crystal  space group  case  method  computed band gap [eV]  measured
hexagonal Ga2 V1  P6/mmm, No. 191  -  WC  0.00  -
delta-Al3Ni2  P-3m1, No. 164  -  r²SCAN  0.00  -
cubic P1 S3 Y4  Pm-3m, No. 221  -  GGA-PBEsol  0.00  -
hexagonal WC  P-6m2  at 5 GPa  DFT-LDA  0.00  WC (P-6m2) at ambient pressure: band gap = 0 eV (a metal, no gap)